{"compound": "Zr3NiIrPdAl3", "space_group": "P-6", "system": "Ir-193 Mossbauer data", "method": "DFT-r2SCAN", "Ir quadrupole splitting [mm/s]": 7.50, "zz component of the Ir electric-field-gradient tensor in its principal axis system [×10²¹ V/m²]": 48.6, "η of the EFG at Ir": 0.00}
{"compound": "TiRh2Ir", "space_group": "P4/mmm", "method": "DFT-r2SCAN", "zz component of the Ir electric-field-gradient tensor in its principal axis system [×10²¹ V/m²]": -7.63, "η of the EFG at Ir": 0.00, "absolute value of the nuclear quadrupole coupling constant of iridium [MHz]": 150, "highest NQR transition frequency for Ir [MHz]": 75.2}
{"compound": "HfNi5Pt6", "space_group": "Cmmm", "method": "DFT-r2SCAN", "zz component of the Hf electric-field-gradient tensor in its principal axis system [×10²¹ V/m²]": -9.60, "absolute value of the nuclear quadrupole coupling constant of hafnium [MHz]": 782, "highest NQR transition frequency for Hf [MHz]": 162}
{"compound": "Cs2CuNbSe4", "space_group": "Fddd", "method": "r2SCAN+rVV10 and r2SCAN", "m*_pol (electron) [mₑ]": 7.8}
{"compound": "FePd3Pt4", "space_group": "C2/m", "method": "r2SCAN with spin–orbit coupling", "Fe orbital magnetic moment (spin quantization axis along [1 0 0.87]) [μ_B]": 0.067, "Fe orbital magnetic moment (spin quantization axis along [−0.04 0 1]) [μ_B]": 0.065}
{"compound": "TiTaNiAu", "space_group": "P4mm", "system": "Au-197 Mossbauer data", "method": "DFT-r2SCAN", "Au quadrupole splitting [mm/s]": -1.79, "zz component of the Au electric-field-gradient tensor in its principal axis system [×10²¹ V/m²]": -16.9, "η of the EFG at Au": 0.00}
{"compound": "CoPtSn4", "space_group": "R-3m", "method": "DFT-r2SCAN", "zz component of the Pt electric-field-gradient tensor in its principal axis system [×10²¹ V/m²]": 4.31, "η of the EFG at Pt": 0.00}
{"compound": "Rb4Sm3PuS8", "space_group": "R-3m", "method": "r2SCAN+rVV10", "remark": "4f levels left out", "theoretical band gap including spin-orbit coupling [eV]": 0.80}
{"compound": "MnNi2Pt8", "space_group": "C2/m", "method": "r2SCAN with spin–orbit coupling", "magnetocrystalline anisotropy coefficient [MJ/m³]": 3.42, "anisotropy energy E_ani [meV per magnetic atom]": 1.1, "μ₀H_K [T]": 14, "magnetic hardness parameter": 3.43, "theoretical maximum energy product [kJ/m³]": 73}
{"compound": "TiMn5Al4", "space_group": "P4/mmm", "method": "r2SCAN with spin–orbit coupling", "Ti orbital moment for magnetization along the c axis [μ_B]": -0.014, "orbital moment of Ti for a-axis magnetisation [μ_B]": -0.013}
{"compound": "MgHf2Al3", "space_group": "P6_3/mmc", "method": "DFT-r2SCAN", "absolute value of the nuclear quadrupole coupling constant of hafnium [MHz]": 354, "highest NQR transition frequency for Hf [MHz]": 75.9, "zz component of the Al electric-field-gradient tensor in its principal axis system [×10²¹ V/m²]": -0.64, "η of the EFG at Al": 0.88, "absolute value of the nuclear quadrupole coupling constant of aluminum [MHz]": 2.27, "highest NQR transition frequency for Al [MHz]": 0.612}
{"compound": "Y8IrPd2", "space_group": "C2/m", "method": "DFT-r2SCAN", "zz component of the Ir electric-field-gradient tensor in its principal axis system [×10²¹ V/m²]": -9.46, "η of the EFG at Ir": 0.29, "absolute value of the nuclear quadrupole coupling constant of iridium [MHz]": 187, "highest NQR transition frequency for Ir [MHz]": 94.6}